Calculated properties

| Compound | Symmetry | Theory | States at the Fermi level [per eV per atom] |
|---|---|---|---|
| Pt5Cu2Al | Pbam, #55 | r²SCAN | 0.55 |
| pyrochlore Y2Rh2O7 | - | r²SCAN | 0.26 |